DFT results

carborundum in F-43m, [110] tensile deformation with full transverse and shear relaxation by DFT (r2SCAN) -> distance between the Si-C neighbours that the load stretches most (at 0% tensile strain) 1.886 Å, distance between the Si-C neighbours that the load stretches most (at 1% tensile strain) 1.894 Å, distance between the Si-C neighbours that the load stretches most (at 2.5% tensile strain) 1.907 Å, distance between the Si-C neighbours that the load stretches most (at 5% tensile strain) 1.930 Å, distance between the Si-C neighbours that the load stretches most (at 7.5% tensile strain) 1.955 Å, distance between the Si-C neighbours that the load stretches most (at 10% tensile strain) 1.980 Å